Simulation summary

According to r²SCAN, MoP (molybdenum phosphide) (P-6m2) (WC-type phase, stretched in the [0001] direction under uniaxial stress conditions) has a lowest normal-mode frequency of a small supercell at tensile strain ε = 12.5% (centre-of-mass translations omitted, negative for an unstable mode) of 2.95 THz and a lowest normal-mode frequency of a small supercell at tensile strain ε = 15% (centre-of-mass translations omitted, negative for an unstable mode) of 0.91 THz. At the r²SCAN level, RuSi (ruthenium monosilicide) (Pm-3m) (sheared along [001] on (110), cell otherwise free to relax) (remark: past the first instability in r2SCAN) shows a min. phonon freq. (14% shear strain, small-supercell q-points, excl. Γ acoustic modes, imaginary if < 0) of -2.34 THz and a min. phonon freq. (24.5% shear strain, small-supercell q-points, excl. Γ acoustic modes, imaginary if < 0) of -4.61 THz. At the r²SCAN level, CaO (Fm-3m) (in tension along [100], other stresses relaxed) (remark: past the first instability in r2SCAN) shows a lowest normal-mode frequency of a small supercell at tensile strain ε = 10% (centre-of-mass translations omitted, negative for an unstable mode) of -2.51 THz and a lowest normal-mode frequency of a small supercell at tensile strain ε = 15% (centre-of-mass translations omitted, negative for an unstable mode) of -4.36 THz. According to r²SCAN, Al3Sc (scandium trialuminide) (Pm-3m) (L12 structure, tension along [111] at a constant negative pressure of −2 GPa, other stresses relaxed, stress and strain taken relative to the hydrostatic state) has a lowest normal-mode frequency of a small supercell at tensile strain ε = 15% (centre-of-mass translations omitted, negative for an unstable mode) of 0.96 THz.